Computed values

compound; system; method; remark; result
wurtzite GaN with Zn on 16.7% of the cation sites and Ti on 16.7% of the cation sites; (0001) film at 0% biaxial strain, one quasi-random Ga32Zn8Ti8N48 cell, lowest unconstrained path found for polarization reversal in 48 formula units; r²SCAN+rVV10; -; "volume per cation site (at the transition state) 23.48 Å³; c/a ratio (at the transition state) 1.640; theoretical band gap (at the transition state) 1.33 eV"
h-BN-like Zn0.67Mg0.33O with 4.17% La and 2.08% compensating vacancies on the cation sublattice, constrained to be planar; fully relaxed Zn29Mg16La2O48 supercell, one special quasi-random structure; r²SCAN+rVV10; -; "volume per cation site 22.88 Å³; c/a ratio 1.264"
P42/nmc tetragonal Hf0.5Zr0.5O2 containing 6.25% tin on the metal sites; epitaxial constraint: polar phase (111), biaxial strain -2%, orientation of lowest energy for this phase, 1 SQS, Hf15Zr15Sn2O64; r²SCAN+rVV10; the tetragonal cell is distorted, and is tetragonal only on average; "volume per cation site 34.18 Å³; mean in-plane stress (positive if tensile) 1.2 GPa"
polar orthorhombic (Pca21) ZrO2 with Zn on 3.12% of the cation sites and W on 3.12% of the cation sites; stress-free, one quasi-random Zr30ZnWO64 cell, uniform polarization reversal through the tetragonal structure; r²SCAN+rVV10; -; "volume per cation site (at the transition state) 33.95 Å³; theoretical band gap (at the transition state) 3.10 eV"